* NbMn₃B₂ [P6/mmm]: r2SCAN meta-GGA mean Bader charge (Nb) 1.17 e, mean Bader charge (Mn) 0.25 e, mean Bader charge (B) -0.96 e
* La₂MgPt₃Zn₄ [P4̄m2]: r2SCAN meta-GGA bulk modulus 98 GPa
* YPd12B4 [Im-3]: r2SCAN meta-GGA states at the Fermi level per eV per atom of its element (Y 4d) 0.14, states at the Fermi level per eV per atom of its element (Pd 4d) 0.12, states at the Fermi level per eV per atom of its element (B 2p) 0.14
* NbAg₂Au₈ [C2/m]: r2SCAN meta-GGA states at the Fermi level per eV per atom of its element (Nb 4d) 1.74, states at the Fermi level per eV per atom of its element (Ag 4d) 0.032, states at the Fermi level per eV per atom of its element (Au 5d) 0.084
* Dy₄RhIn [F4̄3m]: r2SCAN meta-GGA (remark: metallic, and in good metals electrons carry most of the heat) bulk over shear modulus 1.98, longitudinal sound speed 3.49 km/s, transverse sound speed 1.92 km/s, mean sound speed 2.14 km/s, Debye temperature 214 K, minimum lattice thermal conductivity 0.46 W/(m K)
* CaMnInBr5 [C2/c]: HSE06 hybrid DFT sizes of the largest moments within atomic spheres (Mn) 4.44 μB
* KCdZn2(BO3)2F [P-31c]: r2SCAN meta-GGA gap slope with pressure 44.0 meV/GPa, calculated gap slope with log volume -3.59 eV, calculated least direct gap slope with log volume -2.36 eV, hydrostatic bulk modulus 81.7 GPa
* Tl5PuTe4 [C2/m]: r²SCAN+rVV10 shifted to the HSE06 gap refractive index at long wavelengths 3.65, electronic permittivity 13.3, refractive index at 589 nm 4.43, birefringence at long wavelengths 0.317, birefringence at 589 nm 0.181, onset of direct absorption at 1 per μm 1.00 eV
* K₂NbF₇ [P2₁/c]: r²SCAN + spin-orbit coupling r2SCAN gap with the coupling 5.43 eV
* Sc₃Ru₅Si₂ [P4/mbm]: r2SCAN meta-GGA elastic constant (C11) 271 GPa, elastic constant (C12) 134 GPa, elastic constant (C13) 117 GPa, elastic constant (C33) 310 GPa, elastic constant (C44) 86.3 GPa, elastic constant (C66) 93.8 GPa
* LaRhAl₄ [Pmma]: r2SCAN meta-GGA energy of formation -0.73 eV/atom
* Cs₂KHfOF₅ [I4mm]: r2SCAN meta-GGA calculated least direct gap with spin-orbit coupling 5.46 eV
* Sr₂RhGa₇ [P4̄m2]: r2SCAN meta-GGA states at the Fermi level 0.45 per eV per atom
* Ta₃C₂ [R3̄m]: r2SCAN meta-GGA states at the Fermi level per eV per atom of its element (Ta 5d) 0.32, states at the Fermi level per eV per atom of its element (C 2p) 0.11
* CsSnVBr₆ [P312]: r²SCAN+U+rVV10 quadrupole coupling size (Br) 157 MHz, highest NQR line (Br) 85.6 MHz
* Sc₃PtGa₂AlGe₂ [Amm2]: r2SCAN meta-GGA energy of formation -0.88 eV/atom